| formula | space group | system | theory | remark | substitutional energy [eV] |
|---|---|---|---|---|---|
| tetragonal TaRu3Al2 | P4/mmm, No. 123 | Zr_Ta, 1/4 substitution | HSE06 | - | 0.33 |
| WC-type NbN | - | Mo_Nb, 1/18 substitution | PET-OMat-S (machine-learned potential) | - | 1.41 |
| karelianite (V2O3) | - | Pb_V, 1/16 substitution | r²SCAN | - | 4.74 |
| trigonal HfZr2SnSe8 | P-3m1, No. 164 | vanadium at the Sn position, 1/4 substitution | HSE06+D3(BJ) | doubtful: it includes the strain energy of another functional's geometry | -0.54 |
| trigonal BaLaAl2Ge2 | P-3m1, No. 164 | Ga_Al, 1/8 substitution | HSE06 | doubtful: it includes the strain energy of another functional's geometry | -0.18 |
| tetragonal ordered Fe3Ga0.5Al0.5 | P4/mmm, No. 123 | Ge_Al, 1/4 substitution | PBEsol | - | 0.10 |
| hexagonal LaZnSn | P63/mmc, No. 194 | Zr_La (site 1 of 2), 1/12 substitution | PBEsol | - | 1.71 |
| triclinic Ca2Ru3O8 | P1, No. 1 | Sb_Ru (site 2 of 3), 1/6 substitution | LDA | doubtful: it includes the strain energy of another functional's geometry | -1.06 |